With DFT-HSE06, we obtain for Zn-site B (site 2 of 3) in Zn3S2Se [P21] (substituted fraction x = 1/12) (remark: doubtful: it includes the strain energy of another functional's geometry) a substitutional energy of 4.00 eV.